Computed values

[transition-state theory on optB88-vdW//r²SCAN+rVV10] clean (0001) surface of ruthenium, MoO2Cl2 adsorbed on a full inhibitor layer of butanal (bound by butanal → C4H7O* + ½ H2; 3.8 per nm²), surface cell area 1.57 nm², p = 10 Pa (remark: not checked against measurements; with estimated vibrations): log10 of the fractional coverage of physisorbed or chemisorbed intact molecules in equilibrium with the gas at 400 °C, not counting reactions = -3.1
[transition-state theory on r²SCAN+rVV10] clean (111) surface of copper, reaction [C2H3O2]* + HfCp(OMe)3 → OMe* + [C2H3O2]Hf(C5H5)(OMe)2* (HfCp(OMe)3 = (cyclopentadienyl)trimethoxohafnium) at a full inhibitor layer of acetic acid (bound by AcOH → C2H3O2* + ½ H2; 6.7 per nm²), surface cell area 1.48 nm², p = 10 Pa (remark: not checked against measurements; a higher saddle may lie on the way; a product has no bond to the surface, and might desorb; a surface atom is drawn up, over an unknown barrier; from a constrained structure, not a true saddle; the product can fall back, so it assumes a further step that takes 1 s; with estimated vibrations): base-10 logarithm of the per-site net rate in s⁻¹ at 150 °C, assuming no competing reactions = -35.5, base-10 logarithm of the per-site net rate in s⁻¹ at 250 °C, assuming no competing reactions = -31.8, base-10 logarithm of the per-site net rate in s⁻¹ at 350 °C, assuming no competing reactions = -29.3
[transition-state theory on r²SCAN+rVV10] clean TiN(100), Mo(CO)6 adsorbed on a full inhibitor layer of benzaldehyde (bound by benzaldehyde → benzaldehyde*; 2.2 per nm²), less one molecule per cell,, in-plane cell area 1.78 nm² (remark: not checked against measurements; its electronic state is in doubt; with estimated vibrations): Arrhenius Ea for molecular desorption at 250 °C = 1.26 eV, log10 of the pre-exponential factor for molecular desorption in s⁻¹ at 250 °C = 18.9, log10 of the molecular desorption rate constant in s⁻¹ at 150 °C = 3.9, log10 of the molecular desorption rate constant in s⁻¹ at 250 °C = 6.8, log10 of the molecular desorption rate constant in s⁻¹ at 350 °C = 8.7
[RPBE//r²SCAN+rVV10] bare W(110), reaction C9H13O3Si* + H2 → SiPh(OMe)3 + H* at a full inhibitor layer of trimethoxy(phenyl)silane (bound by SiPh(OMe)3 → SiC9H13O3* + ½ H2; 1.3 per nm²), 1.48 nm² cell (remark: r2SCAN+rVV10 missed its lab check on layers' densities and losses; some of the layer's molecules broke further as it was packed): activation barrier from the adsorbed state = 0.59 eV, apparent activation energy relative to the separated reactants = 0.63 eV, ΔE_rxn (separated reactants → adsorbed products) = -1.11 eV, reaction energy from the separated reactants to the separated products = -0.80 eV, desorption energy of the gaseous by-product = 0.31 eV